DFT results

Compound & System & Method & Remark & Length of the W–H bond [Å] & Length of the shortest tungsten–tungsten bond [Å] & Maximum bond distance r$_{max}$(W–W) [Å] & Length of the W-Br bond to the adsorbed species [Å] \\
\hline
bare W(110) & surface W atom (bonded to H and 10 W, and to Br of the adsorbate; 0.1 Å above the adsorbate-free surface's top heavy atom) beside reacted HBr (split into Br (on W) and H (on W)), coverage 0.88 per nm² & r2SCAN+rVV10 & other products may be lower & 2.05 & 2.69 & 3.20 & 2.65 \\